Calculated properties

Task: estimate the HSE06 (partly with r²SCAN force constants) + T-matrix and Boltzmann transport result for a Hf substitutional on Si (Hf(Si)) in zinc blende GeSi (chemically ordered cell with 1 × 10²⁰ neutral defects per cm³, at 300 K within the relaxation time approximation) (remark: the same calculation in r2SCAN missed its lab check; from a small supercell, whose images affect the defect strongly; the real, disordered material conducts heat much less well).
Answer: ν at 50% cumulative κ_L 1.3 THz and phonon mean free path (MFP) at which cumulative κ reaches 50% of the total 150 nm

Task: estimate the r²SCAN result for a Ga atom (bonded to 4 O; 3.91 Å from the defect) at an O vacancy (charge 0; the missing O was bonded to 2 In, 1 Ga and 1 Zn; nearest metals Ga at 1.5 Å, Zn at 1.8 Å, In at 2.0 Å, In at 2.5 Å and Zn at 3.3 Å) in amorphous InGaZnO4 (cooled at 3 K/ps) (remark: such values missed their lab check; a learned potential made the glass).
Answer: NQCC C_Q for Ga-71 -20.9 MHz and quadrupole asymmetry parameter η 0.29

Q: What does r²SCAN+rVV10 give for the ligand transfer F* + Zn(C2H5)2 → C2H5* + ZnF(C2H5), which hands C2H5 to a top Zn atom (originally bonded to 4 F and 1 O) on fluorinated hexagonal wurtzite (P6_3mc) ZnO(10-10) with 11.9 F/nm² (A = 1.34 nm² per surface cell) (remark: not checked against measurements; its electronic state is in doubt; the surface is metastable, as it has a lower form)?
A: The adsorption energy before reaction (negative if bound) is -0.76 eV.

Task: estimate the transition-state theory on r²SCAN+rVV10 result for the reaction Ru(dmbd)(CO)3 → Ru(dmbd)(CO)2* + CO (Ru(dmbd)(CO)3 = tricarbonyl(2,3-dimethylbutadiene)ruthenium) on a-Al2O3 with a surface OH coverage of 7.2 per nm² (surface cell area 1.11 nm², p = 10 Pa) (remark: this method missed its lab check on sticking probabilities; one patch of a glass that a learned potential made; the slab has a lower form).
Answer: Arrhenius activation energy at 250 °C, relative to the adsorbed state 1.53 eV, log10(A / s⁻¹) for the reaction from the adsorbed state at 250 °C 12.7, common logarithm of the forward reaction rate coefficient (per second, from the adsorbed state) at 250 °C -2.1, log10 of the reverse rate constant in s⁻¹ at 250 °C 7.2 and log10 of the reactive uptake coefficient at 250 °C -11.9

Task: estimate the LAK on r²SCAN geometries result for an O atom (bonded to 2 In, 1 Ga and 1 Zn; 3.42 Å from the defect) at an O vacancy holding one H (charge -1; as H on metal; the missing O was bonded to 2 In and 2 Zn; nearest metals Zn at 1.5 Å, In at 2.1 Å, In at 2.2 Å, Zn at 2.4 Å and In at 3.4 Å) in amorphous In-Ga-Zn oxide (In:Ga:Zn = 2:1:1) (remark: such values missed their lab check; a learned potential made the glass; it may ionize in a larger cell; metals trap two of the electrons, and in HSE06 such forms are almost never as stable as charge +1).
Answer: ¹⁷O quadrupolar coupling constant C_Q -3.64 MHz

Task: estimate the GGA-PBEsol result for Ru in P63/mmc (under a constant hydrostatic pressure of 8 GPa, in tension along [2-1-10], other stresses relaxed, stress and strain counted from the hydrostatic state).
Answer: true axial stress σ_t under 13.8% tensile strain 34.4 GPa and true axial stress σ_t under 15% tensile strain 32.5 GPa

Q: What does r²SCAN+rVV10 give for a full inhibitor layer of chlorotrimethylsilane (bound by SiMe3Cl → SiC3H9* + Cl*) on bare TiN(100) (1.78 nm² cell, 2.2 molecules per nm²) (remark: this method missed its lab check on layers' densities and losses; its electronic state is in doubt)?
A: The mean energy of reaction per molecule is -0.80 eV and the reaction energy of re-inserting the least stable molecule into the layer is -0.59 eV.

Task: estimate the harmonic transition-state theory on r²SCAN+rVV10//rev-vdW-DF2 result for splitting of chemisorbed SiH2Cl into adsorbed SiH2 and a chlorine adatom on Si-terminated TaSi2(10-12) (remark: the same calculation in rev-vdW-DF2 missed its lab check on barriers).
Answer: decadic logarithm of the forward rate coefficient in s⁻¹ at 200 °C 8.9, decadic logarithm of the forward rate coefficient in s⁻¹ at 300 °C 9.6, decadic logarithm of the forward rate coefficient in s⁻¹ at 400 °C 10.1 and log10 of the reverse rate coefficient in s⁻¹ per surface site at 300 °C, for unit coverages of the reacting species 5.3

Task: estimate the ωB97M-V//r²SCAN+rVV10 with a CCSD(T) cluster correction result for the etch step (*CH2)(*O)2SiF + CH3F(g) → (*O)2SiF2 + *CH2(CH3) (CH3F breaking the Si-C back bond; CH2 in place of one of the site's O neighbours) on α-cristobalite SiO2(101) with 4.9 single silanols per nm² (1.63 nm² cell) (remark: not checked against measurements).
Answer: adsorption energy before reaction (negative if bound) -0.33 eV

Task: estimate the ωB97M-V/SMD//B3LYP-D4 result for the aqueous cleavage of the Si-H bond of Si(SiH3)3-H (a cluster model of silicon) by two HF (3 further explicit waters, etchant at 1 mol/L, its parts already together, direct path with no adduct) (remark: this method missed its lab check).
Answer: ΔE‡_elec(gas) contribution to ΔG‡ (25 °C) 68.4 kJ/mol, solvation part of ΔG_act (continuum model, T = 25 °C) -17.6 kJ/mol, ZPE correction to the activation free energy at 25 °C -3.9 kJ/mol, thermal enthalpy contribution to ΔG‡ at 25 °C 0.9 kJ/mol and −TΔ‡S (25 °C) 53.4 kJ/mol

Task: estimate the r²SCAN+rVV10 result for a surface Hf atom (bonded to 6 O, and to F of the adsorbate; 0.9 Å below the adsorbate-free surface's top heavy atom; one of 3 alike) beside reacted F2 (split into 2 × F (on Hf)) on clean m-HfO2(-111) (adsorbate coverage of 0.76 per nm²) (remark: other products may be lower).
Answer: minimum Hf–O bond length 1.98 Å, maximum bond distance r_max(Hf–O) 2.25 Å and substrate–adsorbate bond distance d(Hf–F) 2.69 Å

Q: What does r²SCAN ΔSCF give for a N monovacancy (V(N)) in β-silicon nitride (charge +1, on the N site with 3 Si at 1.73 Å, atom: Si with 3 N at 1.72 Å, 1.7 Å from the defect) (remark: such values missed their lab check; the frozen core may make Si's shifts 10 to 20% too large)?
A: The binding-energy shift of the Si 2p photoemission peak from its position in the defect-free material is 0.48 eV, the initial-state term of ΔE_B(Si 2p) (defective minus perfect crystal) is 1.12 eV and the final-state contribution to the Si 2p core-level shift relative to the perfect crystal is -0.64 eV.

Q: What does rev-vdW-DF2 give for Ti_Te defect in a free-standing 2H-MoTe2 monolayer (remark: the same atoms are lower as another defect; such values missed their lab check)?
A: The (0/-) charge transition level above the VBM is 1.29 eV, the (0/-) charge transition level below the CBM is -0.19 eV and the ε(0/-1) vs. vacuum is -3.79 eV.

Task: estimate the r²SCAN-D4/SMD//B3LYP-D4 with no outer waters result for the aqueous conversion of [RuF(OH)4(H2O)]²⁻ (octahedral, doublet) to [RuF(OH)4]²⁻ (square pyramidal, quartet) (reaction balanced with liquid water) (remark: not checked against measurements).
Answer: standard Gibbs energy change at 25 °C 16.4 kJ/mol

Task: estimate the HISS result for As on Si's site next to interstitial C in diamond cubic Si in Fd-3m (net spin 0 μB at charge +1 and 1 μB at charge 0, in a metastable form at charge 0) (remark: such values missed their lab check).
Answer: luminescence band width at 0 K for capture of an electron by the defect with charge +1 0.05 eV and emission linewidth at 0 K for hole capture by the 0 charge state 0.16 eV

Task: estimate the r²SCAN-D4//ωB97X-D3(BJ) result for the gas-phase dissociative electron attachment e⁻ + Te(iPr) → Te + iPr⁻ (remark: not checked against measurements; a structure keeps a stray imaginary mode).
Answer: reaction threshold energy from thermochemistry at 0 K 2.33 eV